Computed values

Compound  Symmetry  Functional  Result
triclinic TiMoGa₂Ge₂  P1  r2SCAN meta-GGA  modulus of rigidity (G) 97 GPa; Young's modulus 238 GPa
monoclinic GeSeS  P2₁/c  r2SCAN+D4  mean atomic volume 27 Å³ per atom